DFT results

Calculations on the reaction Si-H* + SnCl4 → Si-Cl* + SnHCl3 on H/Si(110) (1 H on each first-layer Si) (surface cell area 1.25 nm²) with HSE06-D3(BJ)//r2SCAN+rVV10 (remark: not checked against measurements) yield a reaction energy (from the separated reactants to the adsorbed products) of -0.64 eV, a reaction energy (from the separated reactants to the separated products) of -0.25 eV and a desorption energy of the gaseous product of 0.39 eV.